Computed values

With HSE06 on r²SCAN geometries, we obtain for an O atom (bonded to 1 In, 2 Ga and 1 Zn; 2.95 Å from the defect) at interstitial H (charge -1; as a hydroxyl; nearest metals Ga at 2.4 Å, Zn at 2.6 Å, Zn at 2.8 Å, In at 2.9 Å and Ga at 3.0 Å) in amorphous In-Ga-Zn oxide (In:Ga:Zn = 4:2:3) (remark: such values missed their lab check; a learned potential made the glass; metals trap two of the electrons, and in HSE06 such forms are almost never as stable as charge +1; the sign means little, as η is near 1) a ¹⁷O quadrupole coupling constant (C_Q) of 3.07 MHz.

Calculations on an O atom (bonded to 1 In, 1 Ga and 1 Zn at 1.82 to 2.25 Å) in amorphous In-Ga-Zn oxide (In:Ga:Zn = 3:1:2) (defect-free, quenched sample 4) with HSE06 on r²SCAN geometries (remark: such values missed their lab check; a learned potential made the glass) yield a ¹⁷O quadrupole coupling constant (C_Q) of 5.38 MHz.

With r2SCAN meta-GGA, we obtain for an O atom (bonded to 3 In and 1 Zn; to 4 In without the defect; 3.20 Å from the defect) at an O vacancy (charge +2; the missing O was bonded to 1 In, 1 Ga and 2 Zn; nearest metals Zn at 2.2 Å, In at 2.5 Å, Ga at 2.7 Å, Zn at 3.0 Å and In at 3.5 Å) in a-InGaZnO4 model prepared by cooling at 3 K/ps (remark: such values missed their lab check; a learned potential made the glass; includes a lasting rearrangement of the glass; the sign means little, as η is near 1) a ¹⁷O quadrupole coupling constant (C_Q) of -2.30 MHz and a quadrupole asymmetry parameter η of 0.96.

With HSE06 on r²SCAN geometries, we obtain for an O atom (bonded to 2 In and 1 Zn; 2.95 Å from the defect) at an O vacancy holding one H (charge +1; as H on metal; the missing O was bonded to 3 In and 1 Zn; nearest metals In at 1.9 Å, In at 2.2 Å, In at 2.3 Å, Ga at 3.5 Å and Zn at 3.5 Å) in amorphous In-Ga-Zn oxide (In:Ga:Zn = 2:1:1) (remark: such values missed their lab check; a learned potential made the glass; includes a lasting rearrangement of the glass) a ¹⁷O quadrupole coupling constant (C_Q) of 3.10 MHz.

Calculations on an O atom (bonded to 3 In and 1 Zn; 3.04 Å from the defect) at interstitial H (charge +1; as a hydroxyl; nearest metals In at 2.4 Å, In at 2.6 Å, Ga at 2.6 Å, Ga at 2.6 Å and Zn at 2.7 Å) in amorphous In-Ga-Zn-O (In:Ga:Zn = 3:2:1) with r2SCAN meta-GGA (remark: such values missed their lab check; a learned potential made the glass) yield a ¹⁷O quadrupole coupling constant (C_Q) of 1.85 MHz and a quadrupole asymmetry parameter η of 0.64.

With r2SCAN meta-GGA, we obtain for an O atom (bonded to 1 In, 1 Ga and 2 Zn at 1.82 to 2.27 Å) in amorphous In-Ga-Zn oxide (In:Ga:Zn = 1:1:2) (defect-free, quenched sample 4) (remark: such values missed their lab check; a learned potential made the glass) a ¹⁷O quadrupole coupling constant (C_Q) of 3.19 MHz and a quadrupole asymmetry parameter η of 0.87.

With LAK on r²SCAN geometries, we obtain for an O atom (bonded to 2 Ga and 1 Zn; 3.37 Å from the defect) at interstitial H (charge -1; as a hydroxyl; nearest metals Ga at 2.4 Å, Zn at 2.6 Å, In at 2.8 Å, In at 2.9 Å and Ga at 3.2 Å) in amorphous In-Ga-Zn-O (In:Ga:Zn = 1:4:1) (remark: such values missed their lab check; a learned potential made the glass; metals trap two of the electrons, and in HSE06 such forms are almost never as stable as charge +1) a ¹⁷O quadrupole coupling constant (C_Q) of 4.02 MHz.

Calculations on an O atom (bonded to 1 In and 2 Ga; 2.60 Å from the defect) at interstitial H (charge -1; as H on metal; nearest metals Ga at 1.6 Å, In at 2.2 Å, Ga at 3.0 Å, Zn at 3.0 Å and Ga at 3.3 Å) in amorphous In-Ga-Zn-O (In:Ga:Zn = 2:3:1) with HSE06 on r²SCAN geometries (remark: such values missed their lab check; a learned potential made the glass; usually not the lowest form at this charge; includes a lasting rearrangement of the glass) yield a ¹⁷O quadrupole coupling constant (C_Q) of 5.88 MHz.